DFT results

compound; symmetry; case; method; computed band gap [eV]
Cs15O4Te3; P63/mmc; -; r2SCAN+rVV10; 0.00
monoclinic Sn₃Al₂Ag₂GeS₈; No. 4; -; DFT-HSE06; 2.50
tetragonal TiLi₂N₂; No. 142; -; DFT-HSE06; 2.58
tetragonal CdAgTi₂; No. 99; -; DFT-r2SCAN; 0.00
V6MoSe11S3; R3; -; DFT-HSE06; 0.88
monoclinic MnAg₁₁GeAs₃Se₁₆; No. 8; -; DFT-HSE06; 0.85
triclinic SrNaSbSe₃; No. 1; -; r2SCAN+rVV10; 1.85
tetragonal Cd₄HgW₂V₅Ti₂; No. 123; no spin; DFT-r2SCAN; 0.00